Crystal & Symmetry & Case & Method & Remark & Atomic RMSD from ideal lattice sites [angstrom] & ε₁,max over all cells, relative to the perfect crystal at equal volume, ±2 points [%] \\
\hline
elemental rhodium (Rh) & Fm-3m, No. 225 & V randomly substituted for Rh, 2.9 defects per 100 lattice sites & DFT-PBEsol & - & 0.02 & 0.1 \\
AlIr & Pm-3m, No. 221 & Mg randomly substituted for Al, concentration 24% on the aluminum sublattice, 11.8 per 100 sites overall & DFT-PBEsol & - & 0.04 & 0.2 \\
wolfram (W) & Im-3m, No. 229 & Hf randomly substituted for W, 12.0 defects per 100 lattice sites & DFT-PBEsol & - & 0.05 & 0.2 \\
molybdenum (Mo) & Im-3m, No. 229 & Cu randomly substituted for Mo, 6.0 defects per 100 lattice sites & DFT-PBEsol & - & 0.04 & 0.1 \\
aluminium (Al) & Fm-3m, No. 225 & Ga randomly substituted for Al, 25.0 defects per 100 lattice sites & DFT-PBEsol & a cell changed shape, which a film might not allow & 0.03 & 3.8 \\
vanadium disilicide (VSi$_2$) & P6$_2$22, No. 180 & randomly located silicon vacancy defects (V_Si), starting from ferromagnetic order, with defects on 9% of silicon positions, or 5.8 out of 100 sites in the crystal & DFT-PBEsol & - & 0.08 & 0.4 \\